Computed values

- cubic In2O3, neutral vacancy on the oxygen sublattice, supercell of 40 atoms, under indium-rich conditions: GGA-PBEsol defect formation enthalpy ΔH_f 1.0 eV
- WMoS2Se2 (P-3m1, #164), substitutional niobium impurity at the tungsten site, 1 in every 6 substituted: r2SCAN+D3(BJ) a-axis length 3.251 Å, lattice constant c 25.19 Å, average of the 6 shortest interatomic distances from the doping site 2.503 Å, ΔV/V (per-atom volumes) 0.174 %
- AuAg7 (Pmm2), neutral Au vacancy, 32-atom cell, Ag-rich: GGA-PBE (remark: doubtful: it includes the strain energy of another functional's geometry) defect formation enthalpy ΔH_f 1.0 eV
- MgAl5, (010)-oriented film, ~7 Å thick ({110} of the parent cubic lattice), outermost Al replaced by Si: GGA-PBEsol mean NN distance 2.590 Å, thickness d from the bottommost to the topmost atom 5.923 Å, nearest-neighbour separation between a substitutional atom and the host film 2.490 Å
- HgZnS2 (R3m), (11-20) surface, 7.9 Å film: HSE06@PBE conduction band minimum below the vacuum level 4.2 eV
- WIrO4 (I4_1md, #109): DFT-LDA (remark: doubtful: it includes the strain energy of another functional's geometry) formation energy per atom -1.8 eV/atom
- wurtzite AlAs (P63mc), (11-20) surface, 4.0 Å film: GGA-PBE E_vac − E_VBM 5.7 eV [experimental value: AlAs (F-43m): ionisation energy 6 eV]
- CaF2-type CoSi2, (111) surface plane, d_slab = 12.3 Å: GGA-PBEsol electronic DOS in a window of about ±0.2 eV centered on the Fermi energy 0.516 states/eV per atom